Computed values

DFT-r2SCAN predicts that a neutral Mg-on-Zn antisite defect in MgZnS<sub>2</sub> (I-42d, No. 122) (32-atom supercell) has a calculated largest energy gap near the Fermi level of 3.496 eV and a calculated HOMO-LUMO gap of 3.496 eV. DFT-PBEsol gives Ge substituting for Co in La2FeCoO6 (R-3) (1 in 4) a total magnetization of the cell of 19 μ_B and a maximum atom-resolved spin moment of 3.506 μ_B. DFT-PBEsol predicts that an As dopant on an O site in delafossite CuAlO<sub>2</sub> (R-3m, No. 166) (substituted fraction x = 1/14) has a total magnetization of the cell of 1 μ_B and a maximum atom-resolved spin moment of 0.196 μ_B. HISS gives Ti<sub>4</sub>AlC<sub>2</sub>S(11-20) (P-6m2, No. 187) (7.8 Å slab) a vacuum work function of 3.28 eV.